Calculated properties

When H at the Σ3 (112)[1-10] twin (coherent, symmetric tilt) in bcc Mo (solute coverage of 1.37 nm⁻²) is calculated with PBEsol (remark: the same calculation in r2SCAN missed its lab check), the ΔE_seg of the lowest-energy segregation site vs. the most stable bulk Mo site (negative = favourable) is -0.59 eV.